Calculated properties

We ran PBEsol on ordered In0.5Ga0.5Sb (space group P3m1) (-3% [11-20] uniaxial strain) and found that its V/N is 31.1 Å3/atom. We ran MACE-MPA-0 (machine-learned potential) on the Fe-Rh-Ni compound FeRhNi2 (space group Pmm2) (remark: without LO-TO splitting) and found that its highest phonon wavenumber at q = 0 (without LO–TO splitting) is 245 1/cm. When the Ir-Rh-Ni-Al compound IrRhNiAl3 (space group P3m1) is calculated with LDA, the V/N is 12.6 Å3/atom. We ran PW91 on the Mn-Fe-Pd compound MnFePd2 (space group Pmmm) (remark: not the ground state) and found that its computed E_gap is 0.00 eV. When orthorhombic ZnSiN2 (5 GPa) is calculated with HSE06@PBE, the computed E_gap is 5.08 eV. We ran PBEsol on InAlO3 (space group Cm) (remark: doubtful) and found that its orientationally averaged effective hole mass (harmonic average) is 3.317 m₀. When ordered W0.5Mo0.5O2 (space group P2/c) is calculated with MACE-MPA-0 (machine-learned potential) (remark: doubtful: it relaxed to a cell whose proportions differ from the given one's by over 8%), the V/N is 12.4 Å3/atom. We ran PBEsol+D3(BJ) on rutile GeO2 (space group P42/mnm) (+2% uniaxial strain along [100]) and found that its strain energy Es is 1.993 meV per atom and its axial stress under uniaxial loading (tensile positive) is 3.506 GPa.